Simulation summary

Calculations on CSi3 [P3m1] (under -0.5% of biaxial strain in the (0001) plane) with GFN1-xTB (tight binding) yield a DOS near E_F (about ±0.4 eV) of 0.356 states/eV per atom. Calculations on Ga incorporated on the Sn sublattice (site 1 of 2) in Ag11 Cu1 Sn4 [#42] (1/8 substitution) with vdW-DF-cx yield a DOS near E_F (about ±0.4 eV) of 0.278 states/eV per atom. With AM05, we obtain for Si4 Ti2 V1 Zr1 [#47] a DOS near E_F (about ±0.4 eV) of 0.613 states/eV per atom. Calculations on B incorporated on the C sublattice in Hf2CSn MAX phase (1/8 substitution) with r²SCAN (remark: doubtful) yield a DOS near E_F (about ±0.4 eV) of 0.304 states/eV per atom. Calculations on Pt substituting for Ni (next to 2 Au, 6 In and 2 Ni) in NiAuIn2 [C2/m] (16.7% Pt) with GGA-PBE yield a DOS near E_F (about ±0.4 eV) of 0.394 states/eV per atom. With DFT-LDA, we obtain for Cd2AuAg [Fm-3m] a DOS near E_F (about ±0.4 eV) of 0.239 states/eV per atom. Calculations on Pt incorporated on the Ru sublattice (site 2 of 4) in Nb1 Ru9 Ta2 [#65] (5.56% Pt doping) with GGA-PBE yield a DOS near E_F (about ±0.4 eV) of 1.059 states/eV per atom. With GGA-PBEsol, we obtain for a neutral O interstitial in LiC6 [P6/mmm] (42-atom cell) (remark: doubtful) a DOS near E_F (about ±0.4 eV) of 0.141 states/eV per atom.